DFT results

| crystal | space group | method | result |
|---|---|---|---|
| ZnMnTeO6 | P-31c | r²SCAN+U | nearest-neighbour Mn–O distance 1.90 Å; nearest-neighbour Te–O distance 1.93 Å; nearest-neighbour Zn–O distance 2.15 Å |
| CaC2O2N2 | R3c, #161 | r2SCAN | nearest-neighbour C–O distance 1.28 Å; nearest-neighbour C–N distance 1.34 Å; nearest-neighbour Ca–O distance 2.37 Å |
| Cs3As2Cl9 | P-3m1, #164 | r²SCAN+rVV10 | nearest-neighbour As–Cl distance 2.34 Å; nearest-neighbour Cs–Cl distance 3.58 Å |
| VSr3O6 | Cmc21, #36 | r2SCAN | nearest-neighbour V–O distance 1.71 Å; nearest-neighbour Sr–O distance 2.37 Å |
| InGaP2S8 | P222 | r²SCAN+rVV10 | nearest-neighbour P–S distance 2.06 Å; nearest-neighbour Ga–S distance 2.28 Å; nearest-neighbour In–S distance 2.46 Å |
| Ca6ZrO8 | Fm-3m | r2SCAN | nearest-neighbour Zr–O distance 2.11 Å; nearest-neighbour Ca–O distance 2.39 Å |
| langasite-type Zn3La3Ge2SbO14 | - | r2SCAN | nearest-neighbour Ge–O distance 1.75 Å; nearest-neighbour Zn–O distance 1.91 Å; nearest-neighbour Sb–O distance 1.99 Å; nearest-neighbour La–O distance 2.38 Å |
| V3Se4 | C2/m, #12 | r2SCAN | nearest-neighbour V–Se distance 2.51 Å |
| PdK2P2 | Cmcm, #63 | r²SCAN+rVV10 | nearest-neighbour spacing d(P–P) 2.17 Å; nearest-neighbour Pd–P distance 2.41 Å; nearest-neighbour K–P distance 3.23 Å |
| NiSeO4 | Cmcm | r²SCAN+U | nearest-neighbour Se–O distance 1.63 Å; nearest-neighbour Ni–O distance 2.01 Å |
| CsPHSe3 | C2/m | r²SCAN+rVV10 | nearest-neighbour H–Se distance 1.77 Å; nearest-neighbour P–Se distance 2.14 Å; nearest-neighbour Cs–Se distance 3.73 Å |
| ZrAg2TeO6 | R-3, #148 | r2SCAN | nearest-neighbour Te–O distance 1.92 Å; nearest-neighbour Zr–O distance 2.10 Å; nearest-neighbour Ag–O distance 2.39 Å |
| double perovskite Ba2MgWO6 | Fm-3m | r2SCAN | nearest-neighbour W–O distance 1.93 Å; nearest-neighbour Mg–O distance 2.13 Å; nearest-neighbour Ba–O distance 2.87 Å |
| In3GaO6 | Cmc21 | r2SCAN | nearest-neighbour Ga–O distance 1.82 Å; nearest-neighbour In–O distance 2.12 Å |
| parkerite-type Bi2Ni3Se2 | - | r2SCAN | nearest-neighbour Ni–Se distance 2.29 Å; nearest-neighbour Ni–Bi distance 2.74 Å |
| LaLuO3 | R-3c | r2SCAN | nearest-neighbour Lu–O distance 2.20 Å; nearest-neighbour La–O distance 2.33 Å |